Calculated properties

Q: What does PBEsol give for In2GeSiO7 in Cm (remark: doubtful)?
A: The hole effective mass (harmonic mean over directions) is 2.314 mₑ.

Q: What does GFN1-xTB (tight binding) give for W3MoS8 in Pmm2 (-1.5% biaxial strain in the (010) plane, other dimensions held)?
A: The hole effective mass (harmonic mean over directions) is 0.776 mₑ, the E_strain is 5.683 meV atom⁻¹ and the average in-plane normal stress (+ tensile, − compressive) is -3.658 GPa.

Task: estimate the PBE+D4 result for RbNaLi2O2 in Pmn21.
Answer: hole effective mass (harmonic mean over directions) 1.878 mₑ

Q: What does LAK give for AgBiNb2O6 in Pmm2 (remark: doubtful)?
A: The hole effective mass (harmonic mean over directions) is 0.858 mₑ.

Task: estimate the PBEsol result for ordered Cd0.5Zn0.5TiO3 in R3 ((0001) biaxial strain, ε∥ = +1%, ε⊥ = 0) (remark: doubtful).
Answer: hole effective mass (harmonic mean over directions) 1.826 mₑ

Q: What does r2SCAN give for B2LaO6Sc in R-3?
A: The hole effective mass (harmonic mean over directions) is 1.883 mₑ.

Task: estimate the PBEsol result for Al4GeHfO14Si2 in Cm (remark: doubtful).
Answer: hole effective mass (harmonic mean over directions) 2.994 mₑ

Q: What does PBE give for cubic perovskite CaO3Sn (remark: doubtful)?
A: The hole effective mass (harmonic mean over directions) is 1.040 mₑ.

Task: estimate the PBEsol result for a sheet of ordered ZrS0.5Se1.5.
Answer: hole effective mass (harmonic mean over directions) 0.185 mₑ

Q: What does GFN1-xTB (tight binding) give for h-BN (-2% (0001) biaxial strain) (remark: doubtful)?
A: The hole effective mass (harmonic mean over directions) is 1.204 mₑ.

Q: What does PBEsol give for Ge2Si in Imm2?
A: The hole effective mass (harmonic mean over directions) is 0.113 mₑ.

Q: What does r²SCAN+D3(BJ) give for Hf2ZrS2Se4 in Cm?
A: The hole effective mass (harmonic mean over directions) is 0.306 mₑ.

Q: What does r2SCAN give for BIn2N3 in P63mc?
A: The hole effective mass (harmonic mean over directions) is 0.247 mₑ.

Task: estimate the r2SCAN result for ordered Y2Ga0.5Al0.5As3 in P3m1.
Answer: hole effective mass (harmonic mean over directions) 0.256 mₑ

Q: What does vdW-DF2 give for Ba3O5Ti in I4/mcm (-0.5% (110) biaxial strain) (remark: doubtful)?
A: The hole effective mass (harmonic mean over directions) is 1.406 mₑ.

Q: What does WC give for ordered In0.5Ga1.5O3 in R3 (+1.5% (0001) biaxial strain)?
A: The hole effective mass (harmonic mean over directions) is 1.808 mₑ.

Task: estimate the PBEsol result for ordered Zr0.6Ti0.4O2 in C2/m.
Answer: hole effective mass (harmonic mean over directions) 0.951 mₑ

Q: What does PBE give for ordered AlP0.875As0.125 in Pmm2 (under uniaxial strain of +2% in the [010] direction)?
A: The hole effective mass (harmonic mean over directions) is 0.331 mₑ, the E_strain is 3.093 meV atom⁻¹ and the σ (uniaxial, tension positive) is 2.350 GPa.

Task: estimate the PBEsol result for LiPTe4Zn in I-4.
Answer: hole effective mass (harmonic mean over directions) 0.476 mₑ, G_VRH 7.98 GPa, E_VRH 21.10 GPa, c11 33.95 GPa and c12 10.48 GPa

Q: What does PBE+D3(BJ) give for Li3AlH6 in R-3?
A: The hole effective mass (harmonic mean over directions) is 1.039 mₑ.

Q: What does PBEsol give for sillimanite (Al2O5Si) in Pnma (-1.5% (100) biaxial strain)?
A: The hole effective mass (harmonic mean over directions) is 2.485 mₑ, the E_strain is 4.870 meV atom⁻¹ and the average in-plane normal stress (+ tensile, − compressive) is -4.819 GPa.

Task: estimate the rev-vdW-DF2 result for W2SSe3 in P3m1.
Answer: hole effective mass (harmonic mean over directions) 0.851 mₑ

Q: What does PBE+D3 give for ordered Mg0.5Zn0.5O in C2/m (remark: doubtful)?
A: The hole effective mass (harmonic mean over directions) is 0.942 mₑ.

Task: estimate the PBEsol result for CrO6W in P21 (remark: doubtful).
Answer: hole effective mass (harmonic mean over directions) 1.505 mₑ

Q: What does mBJ give for CaO2Zn in R3m (remark: doubtful)?
A: The hole effective mass (harmonic mean over directions) is 1.758 mₑ.

Task: estimate the PBEsol result for AgGaO4Zn2 in P2/m (P = 2 GPa).
Answer: hole effective mass (harmonic mean over directions) 0.587 mₑ

Q: What does LAK give for BiMn2VO7 in Cm (-2% biaxial strain in the (001) plane) (remark: doubtful)?
A: The hole effective mass (harmonic mean over directions) is 1.155 mₑ.

Q: What does PBEsol give for ordered Sc0.5In0.125Al0.25Ga0.125N in P2/m (under uniaxial strain of -1% in the [010] direction)?
A: The hole effective mass (harmonic mean over directions) is 0.273 mₑ, the E_strain is 1.297 meV atom⁻¹ and the σ (uniaxial, tension positive) is -4.019 GPa.

Q: What does PBEsol give for ordered BaHf0.5Zr0.5O3 in Fm-3m (+0.5% (001) biaxial strain) (remark: doubtful)?
A: The hole effective mass (harmonic mean over directions) is 1.169 mₑ.

Q: What does r²SCAN+D3(BJ) give for IPZn2 in P3m1?
A: The hole effective mass (harmonic mean over directions) is 0.285 mₑ.

Q: What does PBEsol give for ScZnInC2 in P-4m2 (remark: doubtful: the gap is so narrow that the bands may be inverted)?
A: The hole effective mass (harmonic mean over directions) is 0.348 mₑ.

Task: estimate the PBE result for Si11Sn in Cm (under uniaxial strain of -1.5% in the [001] direction).
Answer: hole effective mass (harmonic mean over directions) 0.213 mₑ, E_strain 2.213 meV atom⁻¹ and σ (uniaxial, tension positive) -2.224 GPa